Calculated properties

compound	space group	case	theory	remark	¹⁷O principal hyperfine coupling constant (smallest in magnitude) [MHz]	intermediate-magnitude principal value of the ¹⁷O hyperfine tensor [MHz]	principal component of A(¹⁷O) with the largest absolute value [MHz]	core correction A_1c to the ¹⁷O Fermi-contact hyperfine coupling [MHz]
alpha-aluminum oxide	R3̄c, no. 167	Na substitutional on Al (Na_{Al}), charge -1, spin 1/2, about C1 symmetry, nucleus: O with 4 Al at 1.87 to 2.04 Å, 2.18 Å from the atom with the most spin	HSE06	-	-5.69	-5.96	-146	38.9
m-zirconium dioxide	-	C–Mg complex (C_{O}–Mg_{Zr}), charge -1, spin 1/2, on the O site with 3 Zr at a mean 2.09 Å, about C1 symmetry, nucleus: O with 1 C at 1.40 Å, 1 Mg at 2.05 Å and 2 Zr at 2.12 to 2.53 Å, 1.4 Å from the atom with the most spin	HSE06	this charge is never the stable one	6.56	8.65	-60.8	19.0
monoclinic hafnia	P2₁/c, no. 14	S–W complex (S_{O}–W_{Hf}), charge -1, spin 3/2, on the O site with 3 Hf at a mean 2.08 Å, about C1 symmetry, nucleus: O with 3 Hf at 2.04 to 2.11 Å, 3.0 Å from the atom with the most spin	HSE06	-	-5.48	-5.83	-9.52	0.85
β-Ga2O3	C2/m	Cd on Ga's site, charge +1, spin 1, on the Ga site with 6 O at a mean 2.00 Å, about Cs symmetry, nucleus: O with 2 Ga at 1.88 to 2.01 Å and 1 Cd at 2.17 Å, with the most spin, mean of 2 alike	HSE06	-	23.6	24.3	-96.4	34.4